DFT results

| Compound | Space group | Theory | Result |
|---|---|---|---|
| CoAg | Pm-3m | DFT (PBE) | net magnetization 0.84 μB/atom |
| monoclinic ordered In₀.₅Ga₀.₂₅Al₀.₂₅As | Cm, No. 8 | HSEsol | calculated smallest valence-to-conduction band gap at the same k-point 0.713 eV |